Task: estimate the r2SCAN+U result for double perovskite Ba2NiOsO6.
Answer: average Bader charge of Ba 1.60 e, average Bader charge of Ni 1.41 e, average Bader charge of Os 2.48 e and average Bader charge of O -1.18 e

Q: What does r2SCAN+rVV10 give for Ho6CoTe2 [P-62m]?
A: The tellurium 5p occupation number per atom is 4.3 and the EF-referenced center of mass of the occupied Te 5p partial DOS is -4.50 eV.

Task: estimate the r²SCAN result for La8RuPd2C [P2/m].
Answer: absorptive part of the interband relative permittivity at 0.5 eV 59, absorptive part of the interband relative permittivity at 0.75 eV 40, absorptive part of the interband relative permittivity at 1 eV 33, absorptive part of the interband relative permittivity at 1.25 eV 27, absorptive part of the interband relative permittivity at 1.5 eV 21 and absorptive part of the interband relative permittivity at 2 eV 16

Task: estimate the r2SCAN+U result for Ba5V5O14 [C2/m].
Answer: elastic stiffness constant C44 36.9 GPa, elastic stiffness constant C55 38.8 GPa, elastic stiffness constant C66 32.3 GPa, elastic stiffness constant C15 4.7 GPa, elastic stiffness constant C25 -6.5 GPa and elastic stiffness constant C35 -0.1 GPa

Task: estimate the HSE result for BaMnP2Se8 [P-3].
Answer: calculated energy gap for one spin direction 1.49 eV

Q: What does r²SCAN give for CrMnGa [I4mm]?
A: The DOS at the Fermi level is 0.55 per eV per atom.

Task: estimate the r2SCAN+U result for BaMnAsO6 [P312].
Answer: atomic volume 13.7 Å^3/atom

Task: estimate the r²SCAN result for AuIn8Sn2 [C2/m].
Answer: dNN(Au–In) 2.82 Å, dNN(In–Sn) 3.02 Å and smallest indium–indium separation d_min 3.10 Å

Q: What does r²SCAN give for Y3Ag3Ge2Si [P-62m]?
A: The average Bader charge of Y is 1.68 e, the average Bader charge of Ag is -0.48 e, the average Bader charge of Ge is -1.41 e and the average Bader charge of Si is -0.78 e.

Q: What does r²SCAN give for V6CrAl [Pm-3]?
A: The DOS at the Fermi level is 0.83 per eV per atom.

Q: What does r²SCAN give for Hf5TiN6 [C2/m]?
A: The elastic stiffness constant C44 is 204 GPa, the elastic stiffness constant C55 is 197 GPa, the elastic stiffness constant C66 is 164 GPa, the elastic stiffness constant C15 is -48.2 GPa, the elastic stiffness constant C25 is 42.6 GPa and the elastic stiffness constant C35 is 0.7 GPa.

Q: What does r²SCAN give for CaTi2Bi2O [P4/mmm] (remark: elastically unstable)?
A: The elastic stiffness constant C11 is 144 GPa, the elastic stiffness constant C12 is 64.7 GPa, the elastic stiffness constant C13 is 40.1 GPa, the elastic stiffness constant C33 is 88.8 GPa, the elastic stiffness constant C44 is -2.3 GPa and the elastic stiffness constant C66 is 36.1 GPa.

Q: What does HSE give for KTaSiS5 [P-1]?
A: The calculated direct gap Eg^dir is 1.62 eV, the calculated band gap with SOC is 1.61 eV and the calculated spin-orbit-corrected direct band-gap energy is 1.61 eV.

Task: estimate the r²SCAN result for TaCoB2 [Pnma].
Answer: N(EF) with SOC 0.33 per eV per atom and spin-orbit-corrected cohesive energy E_coh 6.74 eV/atom

Q: What does r²SCAN give for MgZrS3 [P21/m]?
A: The effective mass of holes along c* is 0.48 m0, the mh* (∥ a) is 1.4 m0 and the hole effective mass along the b axis is 1.6 m0.

Q: What does r2SCAN+U shifted to the HSE06 gap give for ZnMnF6 [R-3]?
A: The absorption threshold for vertical transitions at α = 1 μm⁻¹ is 4.94 eV, the calculated absorption onset relative to the band gap is 0.12 eV, the absorption threshold for vertical transitions at α = 10 μm⁻¹ is 5.09 eV, the α_dir(589 nm) is 0.00 per μm and the maximum theoretical PV efficiency for a 0.5-micrometer-thick absorber (direct absorption only) is 0.0 %.

Q: What does r²SCAN give for ScVSi [Pnma]?
A: The average Bader charge of Sc is 1.50 e, the average Bader charge of V is 0.48 e and the average Bader charge of Si is -1.98 e.

Q: What does r2SCAN+rVV10 give for Rb3CaMg2Br9 [P-3m1]?
A: The rubidium 4p occupation number per atom is 6.0, the Rb 4p-band center vs. VBM (occupied states) is -9.43 eV, the bromine 4p occupation number per atom is 5.8 and the Br 4p-band center vs. VBM (occupied states) is -1.39 eV.

Task: estimate the r²SCAN result for TiFe2Pt3 [Pmmm].
Answer: absorptive part of the interband relative permittivity at 3 eV 18 and absorptive part of the interband relative permittivity at 5 eV 8.7

Q: What does r2SCAN+rVV10 give for LaPdScTe3 [P2_1/m]?
A: The EF-referenced center of mass of the occupied Sc 3d partial DOS is -2.76 eV, the tellurium 5s occupation number per atom is 1.7, the EF-referenced center of mass of the occupied Te 5s partial DOS is -11.61 eV, the tellurium 5p occupation number per atom is 4.5 and the EF-referenced center of mass of the occupied Te 5p partial DOS is -3.27 eV.

Task: estimate the r2SCAN+rVV10 result for C14H11F6N2OP [P-1].
Answer: dNN(H–N) 1.03 Å, dNN(C–H) 1.07 Å, dNN(C–O) 1.23 Å, smallest carbon–carbon separation d_min 1.36 Å, dNN(C–N) 1.36 Å and dNN(P–F) 1.61 Å

Q: What does r²SCAN give for Mg17CuZn11 [Cm]?
A: The average Bader charge of Mg is 1.41 e, the average Bader charge of Cu is -2.55 e and the average Bader charge of Zn is -1.94 e.

Task: estimate the r²SCAN result for CsLiPbF6 [P312].
Answer: hull distance 32 meV per atom, energy of cohesion 3.76 eV/atom, D_calc 4.45 g cm⁻³ and spin-orbit-corrected formation energy per atom -2.583 eV/atom

Q: What does r²SCAN give for Co2CrGe [P4/mmm]?
A: The reflectance at 450 nm is 53 %, the reflectance at 550 nm is 50 %, the reflectance at 633 nm is 47 % and the reflectance at 650 nm is 47 %.